DFT results

At the LDA level, HfO2:Ba,Nb (3.12 and 6.25 cat%, respectively) in the monoclinic P21/c phase (σ = 0, single SQS configuration, Hf29Nb2BaO64) (remark: not checked against measurements) shows a computed energy gap (counting any defect levels) of 2.8 eV.
According to r²SCAN on r²SCAN+rVV10 geometries, reacted N2O (split into N2 (with no bond to the surface) and OH (with H from the slab, on Si)) on 4H-SiC(0001), with one H on each top Si atom (coverage 1.02 per nm²) (remark: other products may be lower) has a vacuum level with the adsorbate relative to that of the adsorbate-free surface of -0.22 eV.